formula  space group  case  theory  remark  result  lab value
cadmium sulfide (CdS)  P6<sub>3</sub>/mmc, No. 194  -  r2SCAN+D3(BJ)  doubtful: it includes the strain energy of another functional's geometry  energy of formation -0.72 eV per atom  CdS (P63mc): formation enthalpy -161.9 kJ/mol (single crystal, 298 K)
Ge<sub>2</sub>N<sub>2</sub>O (0 1 0) surface  Cmc2<sub>1</sub>, No. 36  8.8 Å film  DFT (PBE)  -  mean distance to the nearest neighbour 1.786 Å; distance between the film's outermost nuclei 7.390 Å; shortest distance between two atoms 1.734 Å  -